Computed values

| Compound | Symmetry | System | experiment | Functional | Calculated energy band gap [eV] |
|---|---|---|---|---|---|
| HfTaW2C4 | Cmmm | on the lattice of HfTaNb2C4 | - | MS0 | 0.0 |
| Cd₃BeS₃Te | R3m | - | - | DFT-HSE06 | 2.0 |
| NiCu₃Al₂ | P3̄m1 | - | - | DFT-HSE06 | 0.0 |
| zinc-blende beryllium monosulfide | - | at 1.5 GPa | BeS (F-43m) at ambient pressure: band gap 5.5 eV | DFT-HSE06 | 4.1 |